Computed values

* clean Si(001)-2x1, reaction BH3(g) → BH2* + H* (dissociative adsorption; BH2 goes to the As atom and H to the Si atom) at the two atoms of one dimer (bare Si and bare As), 2.36 nm² supercell: HSE06-D3(BJ)//r2SCAN+rVV10 (remark: not checked against measurements; its electronic state is in doubt) energy change from the separated reactants to the product, at the best site located -1.15 eV
* loss of O⁻ from MoO2F on gas-phase electron attachment to leave neutral MoOF: PBE0-D3(BJ)//ωB97X-D3(BJ) (remark: not checked against measurements) thermodynamic threshold energy at 0 K 4.68 eV
* OH-terminated SiO2(101) (α-cristobalite, single silanols, 4.9 OH nm⁻²), etch step (*O)3SiCl + H2O(g) → (*O)3Si(OH) + HCl(g) (H2O replacing Cl), cell area 1.63 nm²: r2SCAN+rVV10 ZPE correction to the activation energy from the adsorbed state -0.03 eV, ZPE(TS) − ZPE(separated reactants) 0.08 eV, zero-point energy correction to the adsorption energy prior to reaction 0.11 eV, ZPVE term in ΔEr (sep. reactants → sep. products) -0.04 eV
* amorphous Si3N4 with 4.3 NH2 and 4.3 NH per nm², reaction MoO2Br2 → MoO2Br2* (in which the surface's Si-N bond parts) at a full inhibitor layer of acetic acid (bound by AcOH + NH2* → C2H3O2* + NH3; 4.3 per nm²), less one molecule per cell,, 1.16 nm² cell, gas at 10 Pa: transition-state theory on HSE06-D3(BJ)//r2SCAN+rVV10 (remark: not checked against measurements; its edge-sharing tetrahedra may be unusually reactive; one patch of a glass that a learned potential made; the product can fall back, so it assumes a further step that takes 1 s; the slab has a lower form; with estimated vibrations) log10 of the net rate per site in s⁻¹ at 250 °C, ignoring competing reactions -1.2, log10 of the net rate per site in s⁻¹ at 400 °C, ignoring competing reactions -3.4, log10 of the net rate per site in s⁻¹ at 550 °C, ignoring competing reactions -5.2
* low-density a-InGaZnO4 model with ρ = 4.75 g·cm⁻³, O atom (bonded to 2 In and 1 Ga; 3.45 Å from the defect) at an O vacancy (charge 0; the missing O was bonded to 3 In and 1 Ga; nearest metals In at 2.0 Å, Ga at 2.0 Å, In at 2.2 Å, In at 2.5 Å and Zn at 3.5 Å): HSE06 on r2SCAN geometries (remark: such values missed their lab check; a learned potential made the glass) C_Q(¹⁷O) 4.44 MHz
* gas-phase reaction Al(CH3CH(CH2)CH3)2(iPr-amd) → Al(CH3CH(CH3)NC(CH3)NCHCH3)(CH3CH(CH2)CH3)2 + CH3, iPr-amd: N,N'-diisopropylacetamidinate: r2SCAN+rVV10//PBE0-D3(BJ) (remark: not checked against measurements) reaction enthalpy ΔrH at T = 298 K 283.8 kJ mol⁻¹
* bare Ru(0001) slab, reaction [C4H10O3P]H* + Hf(NEtMe)4 → [C4H10O3P]Hf(NEtMe)3* + HNEtMe (Hf(NEtMe)4 = tetrakis(ethylmethylamido)hafnium) at a full inhibitor layer of butylphosphonic acid (bound by BuPO3H2 → PC4H10O3* + ½ H2; 5.7 per nm²), lateral cell area 1.57 nm², under 10 Pa of gas: transition-state theory on r2SCAN+rVV10 (remark: not checked against measurements; a lower path may exist; from a constrained structure, not a true saddle; the final products' energy is unknown; the reference layer relaxed to a lower form; with estimated vibrations) log10 of the net rate per site in s⁻¹ at 150 °C, ignoring competing reactions -79.2, log10 of the net rate per site in s⁻¹ at 250 °C, ignoring competing reactions -65.4, log10 of the net rate per site in s⁻¹ at 350 °C, ignoring competing reactions -56.0
* gaseous GeHBr, name: bromogermylene: ωB97X-D3(BJ) Hirshfeld atomic charge of Ge 0.28 e, Hirshfeld atomic charge of H -0.10 e, Hirshfeld atomic charge of Br -0.18 e
* amorphous TiO2 with 4.1 OH per nm², bis(2,4-dimethylpentadienyl)ruthenium adsorbed, 1.46 nm² cell: optB88-vdW//r2SCAN+rVV10 (remark: not checked against measurements; one patch of a glass that a learned potential made) E_ads of the molecule (negative = bound) -1.48 eV
* a-InGaZnO (In:Ga:Zn = 3:2:1), O atom (bonded to 2 In and 1 Ga; 3.22 Å from the defect) at interstitial H (charge -1; as a hydroxyl; nearest metals In at 2.6 Å, In at 2.7 Å, In at 2.9 Å, In at 2.9 Å and Ga at 3.2 Å): HSE06 on r2SCAN geometries (remark: such values missed their lab check; a learned potential made the glass; it may ionize in a larger cell; metals trap two of the electrons, and in HSE06 such forms are almost never as stable as charge +1) C_Q(¹⁷O) 6.05 MHz
* Zr4Al3 (#191), single Al self-diffusion hop by the vacancy mechanism, hop length 2.72 Å, hop vector (0.5, 0.5, 0) in units of the lattice vectors a, b, c: r2SCAN + a wind-force scattering model (remark: this method missed its lab check; its sign is often wrong in transition metals) electromigration wind-force coefficient K, Z*_wind × ρ, with j parallel to the jump vector (negative = force in the direction of electron flow) 29 uOhm cm
* solid Mo(C11H19N2)2(NtBu)2 (C11H19N2 has SMILES CC(C)(C)c1cc(C(C)(C)C)[n-]n1), molecular crystal, space group P21/c, 4 formula units per primitive cell: rev-vdW-DF2 average Mo–N bond length 2.047 angstrom, shortest intermolecular d(H···H) 2.19 angstrom, shortest non-bonded C...H distance between molecules 2.79 angstrom, shortest intermolecular d(C···C) 3.52 angstrom
* bond cleavage in isolated GeH(NH2)⁻ giving GeH + NH2⁻: ωB97M-V//ωB97X-D3(BJ) (remark: not checked against measurements) ΔE_diss(0 K) 3.17 eV
* otherwise H-covered Si(110), reaction GeH3CH3(g) → GeH2CH3* + H* (dissociative adsorption) at two bonded surface atoms (bare Si and bare Si), 1.25 nm² cell: HSE06-D3(BJ)//r2SCAN+rVV10 with a ωB97M-V cluster correction (remark: not checked against measurements) reactant adsorption energy (negative if bound) -0.60 eV, energy of reaction, from isolated reactants to product -2.49 eV
* PF3 adsorbed on Mo(110) precovered with 4.6 N per nm², 1.75 nm² cell: rev-vdW-DF2 (remark: this method missed its lab check on clean surfaces; the search may have missed a lower arrangement of the layer) adsorbate binding energy (negative = attractive) -1.59 eV
* polar Pca2₁ ZrO2 containing Y on 6.25% of cation sites together with compensating O-site vacancies on 1.56% of O sites, in-plane lattice fixed to the polar phase's (001) plane at 0% biaxial strain, most stable orientation of this phase, one Zr30Y2O63 special quasirandom structure: r2SCAN+rVV10 (remark: not checked against measurements) film energy relative to the polar orthorhombic phase (Pca2_1) film 0.0 meV per formula unit
* ScSi (#63), Sc-rich by 0.2 at.%: RPBE + transition-state theory with r2SCAN vibrations (remark: the same calculation in r2SCAN missed its lab check on diffusion in compounds; a lower path may exist) diffusion activation energy Q of Si along [010] for net transport, not tracer diffusion, at 300 °C 3.46 eV, log₁₀(Db / cm² s⁻¹) for net Si transport at 100 °C (non-tracer) -48.1, log₁₀(Db / cm² s⁻¹) for net Si transport at 300 °C (non-tracer) -31.8, log₁₀(Db / cm² s⁻¹) for net Si transport at 400 °C (non-tracer) -27.3
* gaseous RhCl3, 10 Pa in 100 Pa of N2: PBE0-D3(BJ) (remark: not checked against measurements; a ground state's spin is unsure) common logarithm of the equilibrium monomer content at 100 °C, as a fraction of formula units -5.7, common logarithm of the equilibrium monomer content at 200 °C, as a fraction of formula units -3.1, common logarithm of the equilibrium monomer content at 300 °C, as a fraction of formula units -1.4, common logarithm of the equilibrium monomer content at 400 °C, as a fraction of formula units -0.3
* the reactant complex of the gas-phase oxidative addition Ni(CO)3 + H2O → NiH(OH)(CO)3, singlet: r2SCAN-D4//ωB97X-D3(BJ) (remark: not checked against measurements) enthalpy at 298 K with respect to the infinitely separated reactants -34.9 kJ mol⁻¹
* wurtzite Zn0.67Mg0.33O with Se on 8.33% of the anion sites, stress-free, one quasi-random Zn32Mg16O44Se4 cell: LDA (remark: not checked against measurements) c-axis longitudinal acoustic velocity with piezoelectric stiffening 6.61 km s⁻¹
* H atom loss from gaseous GaH(OH) to form Ga(OH): CCSD(T)//ωB97X-D3(BJ) (remark: not checked against measurements) D_0 1.01 eV
* interstitial metal atom, Cu, in a-SiN:H with hydrogen concentration of 20 at.%, charge: +1, configurational average over supercells: r2SCAN+rVV10 on r2SCAN geometries (remark: not checked against measurements; the glass is a bond-switching model; the guest binds to a flaw of the glass in some cells) migration energy barrier to a distance of 10 Å, referenced to the lowest site 1.45 eV
* Ge-doped t-Hf0.5Zr0.5O2 (P42/nmc, 6.25% Ge on cation sites), in-plane lattice fixed to the polar phase's (111) plane at 0% biaxial strain, most stable orientation of this phase, one Hf15Zr15Ge2O64 special quasirandom structure: LDA (remark: not checked against measurements) ε∞ (mean) 5.33
* NiAl (#221), unsupported (100) film with a thickness of 0.72 nm, made, conduction along [010] at 300 K, 5 layers of atoms, each face ending in aluminum: RPBE on rescaled r2SCAN geometries (remark: not checked against measurements; a slightly lower magnetic state may exist) width-normalized ballistic conductance 11.8 G₀/nm, specific ballistic conductance Gb/A 1.26 ×10¹⁵ S/m², ballistic conductance per unit area relative to bulk 1.30, conductivity relative to bulk at the same constant relaxation time 1.17
* Mg at the Σ3 symmetric tilt boundary with (112) boundary plane and [1-10] tilt axis in fcc Al, substitutional at an Al site 2.1 Å from the GB plane, one solute per 0.78 nm²: r2SCAN (remark: this method missed its lab check) segregation energy relative to a substitutional site in bulk Al (negative = favorable segregation) -0.05 eV
* H at O's lattice site in an m-HfO2(001) stack between TaN(001) electrodes, site coordinated to 2 Hf and 1 Ta, 2.3 Å from the electrode's surface plane at interface 1, 7.5×10¹³ cm⁻²: HSE06 (remark: one site in one model; the defect moves or rebonds away from this site; includes a wider rearrangement of the stack; not checked against measurements) E_f at the electrode's EF (H2 and O2 molecule references) 4.92 eV
* otherwise H-covered 4H-SiC(0001), reaction C2H2(g) → C2H2* (addition to dangling bonds; one C atom bonds to the bare site) at a bare Si atom, a neighbouring Si bears H, 0.98 nm² cell: transition-state theory on ωB97M-V//r2SCAN+rVV10 (remark: r2SCAN+rVV10 missed its lab check on barriers) log10 of the gas-surface reaction rate in s⁻¹ per free site at a reactant gas pressure of 1 Torr and 1100 °C 4.3, log10 of the gas-surface reaction rate in s⁻¹ per free site at a reactant gas pressure of 1 Torr and 1350 °C 4.3, log10 of the gas-surface reaction rate in s⁻¹ per free site at a reactant gas pressure of 1 Torr and 1600 °C 4.4
* amorphous oxide of In and Zn in the atomic ratio 1:3, O atom (bonded to 5 Zn; to 4 Zn without the defect; 3.82 Å from the defect) at an O vacancy (charge +2; the missing O was bonded to 4 Zn; nearest metals Zn at 2.4 Å, Zn at 2.5 Å, Zn at 2.5 Å, Zn at 2.6 Å and Zn at 2.8 Å): LAK on r2SCAN geometries (remark: such values missed their lab check; a learned potential made the glass) C_Q(¹⁷O) 1.99 MHz
* hydrogen-passivated Si0.5Ge0.5(100)-2×1 surface (one H on each dimer atom), N atom (in C6H18N3Zr; bonded to 2 C and Zr; one of 3 alike) of the adsorbed product of the step Si-H* + Zr(NMe2)4 → Si-Zr(NMe2)3* + HNMe2, 0.82 nm⁻² coverage: HSE06 ΔSCF on r2SCAN+rVV10 geometries (remark: not checked against measurements; one random arrangement of the alloy; the product may have lower forms) N 1s core-level shift relative to N bonded to 2 C and Zr in gas-phase Zr(NMe2)4 -0.03 eV
* gaseous RuFCl3, name: trichlorofluororuthenium: r2SCAN-D4//ωB97X-D3(BJ) (remark: a ground state's spin is unsure) triplet energy relative to the singlet (without ZPE) 0.04 eV, relative electronic energy of the quintet (singlet = 0) -0.18 eV
* gaseous AlCl(AsH3), name: (arsine)chloroaluminium: binary-encounter-Bethe (BEB) theory on Hartree-Fock orbitals with an ωB97M-V threshold (remark: not checked against measurements) maximum of the total ionization cross section σ_ion(E) for electron collisions 12.1 Å², E(σ_max) for electron-impact ionization 56 eV
* the gas-phase ligand exchange Ni(tmeda)Cl2 + AlH(CH3)2 → NiH(tmeda)Cl + Al(CH3)2Cl, tmeda: tetramethylethylenediamine: collision-limit rate theory on PBE0-D3(BJ)//ωB97X-D3(BJ) (remark: not checked against measurements; no saddle was found, and the real rate may be far lower; a ground state's spin is unsure) log10 of an upper limit on the rate constant (cm³ molecule⁻¹ s⁻¹) at 100 °C in the high-pressure limit -9.6, log10 of an upper limit on the rate constant (cm³ molecule⁻¹ s⁻¹) at 200 °C in the high-pressure limit -9.5, log10 of an upper limit on the rate constant (cm³ molecule⁻¹ s⁻¹) at 300 °C in the high-pressure limit -9.5, log10 of an upper limit on the rate constant (cm³ molecule⁻¹ s⁻¹) at 400 °C in the high-pressure limit -9.4